* Mg at the Σ9 (221)[1-10] symmetric tilt grain boundary in bcc Mo, one solute atom per 0.89 nm²: PBEsol (remark: the same calculation in r2SCAN missed its lab check) ΔE_seg for the most stable segregation site, bulk Mo substitutional reference (negative = attractive) -0.87 eV